Calculated properties

When TiS<sub>3</sub>(001) [P2<sub>1</sub>/m] with a TiPtSn(110) [F-43m] overlayer is calculated with r2SCAN+rVV10, the work of separation is 1.16 J/m², the shortest distance across is 2.45 Å and the interface dipole is -0.77 eV.
When La<sub>2</sub>O<sub>2</sub>Se(0001) [P-3m1] with a MnTe(0001) [P6<sub>3</sub>/mmc] overlayer is calculated with r2SCAN+rVV10, the work of separation is 0.29 J/m², the shortest distance across is 3.50 Å and the interface dipole is 0.11 eV.
When Si(111) covered by MnSi, with P segregated at the interface is calculated with r2SCAN with HSE06 band edges (remark: this method failed its lab check), the electron barrier is 0.23 eV and the hole barrier is 0.89 eV.
When GeO<sub>2</sub>(100) [P4<sub>2</sub>/mnm] with an Al<sub>2</sub>O<sub>3</sub>(100) [C2/m] overlayer is calculated with r2SCAN+rVV10, the work of separation is 0.85 J/m², the shortest distance across is 1.79 Å and the interface dipole is -1.07 eV.
When Ag<sub>2</sub>O(110) [Pn-3m] with a PtSe<sub>2</sub>(0001) [P-3m1] overlayer is calculated with r2SCAN+rVV10 (remark: this method failed a lab check: work of separation), the work of separation is 0.67 J/m².
When NiTe<sub>2</sub>(0001) [P-3m1] with a MnPt(001) [P4/mmm] overlayer is calculated with r2SCAN+rVV10, the shortest distance across is 2.59 Å.
When a β-Ga0.75Al1.25O3/β-Ga1.5Al0.5O3 heterostructure, pseudomorphic on β-Ga0.75Al1.25O3(−201) is calculated with a dielectric-dependent hybrid + spin-orbit coupling (remark: this method failed a lab check: barrier for holes), the hole barrier from the first layer into the second is -0.255 eV.
We ran dielectric-dependent PBE0 on amorphous TiO2 on monolayer MoTe2 (remark: a learned potential made the glass; this method failed its lab check) and found that its calculated insulator gap is 4.661 eV.
We ran a dielectric-dependent hybrid + spin-orbit coupling on an Y<sub>0.5</sub>La<sub>0.5</sub>AlO<sub>3</sub>/AgSb<sub>0.75</sub>Ta<sub>0.25</sub>O<sub>3</sub> heterostructure, pseudomorphic on La<sub>0.5</sub>Y<sub>0.5</sub>Al<sub>0.25</sub>Ga<sub>0.75</sub>O<sub>3</sub>(001) and found that its hole barrier from the first layer into the second is -0.522 eV, its calculated first layer's gap is 6.570 eV and its calculated second layer's gap is 2.419 eV.
When amorphous Ta<sub>0.8</sub>La<sub>0.2</sub>O<sub>1.97</sub>N<sub>0.22</sub>/WSe<sub>2</sub> monolayer is calculated with r2SCAN with hybrid band edges (remark: a learned potential made the glass; this method failed its lab check), the electron barrier is 0.647 eV and the hole barrier is 2.483 eV.
We ran r2SCAN on Zn_Ga at the Pt(001)/GaN(0001) interface (1.42 x 10^14 cm^-2) (remark: a lone dopant may differ; an idealized interface; this method failed its lab check on Si and Ge) and found that its shift of the electron barrier (doped less clean) is 0.16 eV.
When amorphous Si<sub>0.4</sub>Ge<sub>0.6</sub>O<sub>2</sub>/Si is calculated with dielectric-dependent PBE0 (remark: a learned potential made the glass; this method failed its lab check), the calculated insulator gap is 7.801 eV.
We ran r2SCAN+rVV10 with HSE06 band edges on Zr(0001) on Li2SiO3(100) (lithium metasilicate structure) and found that its electron barrier is 1.74 eV.
When CrSi<sub>2</sub>(10-10) [P6<sub>2</sub>22] with a TiAl(001) [P4/mmm] overlayer is calculated with r2SCAN+rVV10, the shortest distance across is 2.24 Å.
We ran r2SCAN+rVV10 with HSE06 band edges on NbAu<sub>2</sub>(11-20) [P6/mmm]/MgSe(100) [Fm-3m] (remark: this method failed a lab check: a barrier's change between two metals on one substrate) and found that its electron barrier is 0.01 eV and its hole barrier is 2.53 eV.
We ran r2SCAN+rVV10 on Cu(001) on CuAlO2(01−12) (delafossite structure) (remark: this method failed a lab check: a work of adhesion's change between two substrates) and found that its work of separation is 1.32 J/m², its work of adhesion (at most twice the metal's surface energy) is 1.32 J/m² and its contact angle is 110 degrees.
We ran r2SCAN+rVV10 on BaHBr(001) [P4/nmm] with a PrSF(001) [P4/nmm] overlayer and found that its work of separation is 0.25 J/m², its shortest distance across is 3.37 Å and its interface dipole is 0.17 eV.
We ran r2SCAN+rVV10 with HSE06 band edges on a Bi(0001) contact to PtTe<sub>2</sub> monolayer (remark: this method failed a lab check: a barrier's change between two contacts, against spectra) and found that its electron barrier is 0.445 eV and its hole barrier is 0.206 eV.
We ran r2SCAN with HSE06 band edges on InGaP<sub>2</sub>(001) covered by Bi (remark: this method failed a lab check: a barrier's change between two contacts on one III–V crystal; this method failed a lab check: a barrier's change between two nitrides or other such compounds on Si or Ge) and found that its electron barrier is 0.81 eV and its hole barrier is 0.92 eV.
We ran r2SCAN+rVV10 with HSE06 band edges on a TiS<sub>2</sub>(0001) [P-3m1]/Ga<sub>3</sub>PO<sub>7</sub>(11-20) [R3m] junction and found that its valence offset (film less substrate) is 1.35 eV and its conduction offset (film less substrate) is -3.51 eV.
We ran r2SCAN with hybrid band edges on amorphous Y<sub>0.8</sub>Si<sub>0.2</sub>O<sub>1.6</sub>/MoSe<sub>2</sub> monolayer (remark: a learned potential made the glass; this method failed its lab check) and found that its electron barrier is 2.972 eV and its hole barrier is 1.50 eV.
When amorphous Zr<sub>0.6</sub>Si<sub>0.4</sub>O<sub>1.71</sub>N<sub>0.19</sub>/GaN is calculated with r2SCAN with hybrid band edges (remark: a learned potential made the glass; this method failed a lab check: barrier for electrons), the electron barrier is 1.889 eV.
We ran r2SCAN+rVV10 on CaSe(100) [Fm-3m] with an Y<sub>3</sub>Al<sub>5</sub>O<sub>12</sub>(100) [Ia-3d] overlayer and found that its work of separation is 0.93 J/m², its shortest distance across is 2.14 Å and its interface dipole is -0.06 eV.
When La<sub>2</sub>Si<sub>2</sub>O<sub>7</sub>(011) [P2<sub>1</sub>/c] with a ZrMo<sub>2</sub>(100) [Fd-3m] overlayer is calculated with r2SCAN+rVV10, the shortest distance across is 2.12 Å and the interface dipole is 2.51 eV.